Simulation summary

ωB97X-D3(BJ) run on product complex (PC) for the ligand exchange TiHBr3(g) + SiH4(g) → TiH2Br2(g) + SiH3Br(g), spin multiplicity 1 finished: Ti-Br bond length (bond that breaks during the reaction) = 2.65 Å, MBO of the Ti–Br bond that breaks in the reaction = 0.44, Si-H bond length (bond that breaks during the reaction) = 2.58 Å, MBO of the Si–H bond that breaks in the reaction = 0.05, d(Ti–H) for the bond formed by the reaction = 1.66 Å, Ti-H Mayer bond order (bond formed by the reaction) = 0.84